Computed values

We ran r²SCAN on neutral Os on the Li site (6-fold site) in OsLi4H6 (R-3c) (44 atoms/cell) and found that its cell spin magnetic moment is 1 μB and its maximum local spin moment is 0.405 μB. When a (100) slab of AlGa2In2As5 (I-4m2) (4.1 Å thin film) is calculated with LDA (remark: doubtful: it includes the strain energy of another functional's geometry), the specific surface energy is 0.64 J/m2. We ran r²SCAN on the neutral As vacancy in Ca2Ba2As2O (I4/mmm) (35 atoms/cell) and found that its mean outward relaxation of the nearest neighbours around the defect is 0.068 angstrom and its maximum atomic displacement in the host lattice is 0.084 angstrom. When Ni4CaSi6 (I-42m) is calculated with PBEsol, the lowest zone-center optical phonon frequency (negative if imaginary) is 82.71 1/cm. When CuNaRbP (P2_1/m) is calculated with r²SCAN, the a is 6.224 angstrom, the lattice parameter b is 5.264 angstrom and the c-axis length is 6.449 angstrom. In the lab, Ni2Si (Pnma) shows a work function of 4.94 eV. We ran HSE06 on a (10-10) slab of Ni2Si (P-62m) (22.1 Å thin film) and found that its electron work function is 4.94 eV. When the neutral Ru vacancy in RuSrO3 (R-3c) (30-atom supercell, referenced to the pure elements) is calculated with MACE-MPA-0 (machine-learned potential), the formation energy E_f is 1.24 eV. We ran r²SCAN on a neutral Ti-on-Ta antisite (next to 1 Ti and 7 W) in TiTa6W5 (Immm) (24-atom cell, from the pure elements) and found that its formation energy E_f is 0.33 eV. We ran HSE12s on a (110) slab of Co2ZrY (P4/mmm) (6.8 Å thin film) and found that its calculated band gap is 0.00 eV. We ran r²SCAN+SOC on a (100) slab of Pt4BaSi4 (I4/m) (16.9 Å thin film) (remark: doubtful: it includes the strain energy of another functional's geometry) and found that its specific surface energy is 1.27 J/m2. When the (010) surface of ScTiGe4 (Amm2) (7.5 Å film) is calculated with PBEsol, the electron work function is 4.32 eV. When the (001) surface of NiSiO3 (C2/c) (7.3 Å film) is calculated with optB88-vdW, the maximum local spin moment is 1.637 μB. When the (010) surface of Pb5SSe3Te (Cm) (6.5 Å film) is calculated with LDA, the ionization potential (IP) is 4.88 eV. We ran r²SCAN-L on a neutral Hf-on-Nb antisite (site 2 of 3) in HfNb6AlC4 (P-6m2) (48-atom cell, from the pure elements) (remark: doubtful: it includes the strain energy of another functional's geometry) and found that its formation energy E_f is -0.44 eV. We ran r²SCAN on the neutral Ni vacancy (next to 4 Fe, 4 Ni and 4 Pt) in Ni3PdPt2Fe2 (P4mm) (32-atom supercell, referenced to the pure elements) (remark: doubtful: it includes the strain energy of another functional's geometry) and found that its formation energy E_f is 1.56 eV. When CdBe4Te5 (I-4m2) is calculated with PET-OMAD-S+D3(BJ) (machine-learned potential), the Voigt–Reuss–Hill shear modulus is 30.79 GPa, the VRH Young's modulus is 78.57 GPa, the elastic constant C11 is 103.5 GPa, the elastic constant C12 is 23.37 GPa, the elastic constant C13 is 44.69 GPa and the elastic constant C33 is 94.77 GPa. We ran r²SCAN on the (11-20) surface of TaVN (P3m1) (7.5 Å film) and found that its specific surface energy is 2.98 J/m2. When substitutional Cd on the In site in InAsS4 (I-4) (1-in-5 replacement) is calculated with vdW-DF-C09 (remark: doubtful: the moment doesn't fit the electron count, so bands are partly filled on this k-mesh), the calculated widest DOS gap near the Fermi level E_F is 1.885 eV and the calculated HOMO-LUMO gap is 0.000 eV. We ran TASK on a (110) slab of antifluorite Mg2C (3.8 Å thin film) and found that its calculated band gap is 0.27 eV. We ran r²SCAN on a (100) slab of InZnAu2Ba (I-4m2) (6.7 Å thin film) and found that its electron work function is 3.38 eV. We ran PBEsol on the neutral Mn vacancy in AlMn2Si (P4/mmm) (32-atom supercell, referenced to the pure elements) and found that its formation energy E_f is 0.99 eV. When Ni5CoFe5Mn (P4mm) is calculated with PBEsol, the density of states within about 0.4 eV of the Fermi energy is 0.992 states/eV per atom, the spin polarization ratio near the Fermi energy is -5.44 %, the Voigt–Reuss–Hill shear modulus is 114.5 GPa, the VRH Young's modulus is 292.7 GPa, the elastic constant C11 is 428.7 GPa and the elastic constant C12 is 49.29 GPa. When a (10-10) slab of AlIn2As3 (P-3m1) (6.8 Å thin film) is calculated with LDA, the electron work function is 4.33 eV. When SnPd4Au (Pm) is calculated with r²SCAN, the density of states within about 0.4 eV of the Fermi energy is 0.451 states/eV per atom.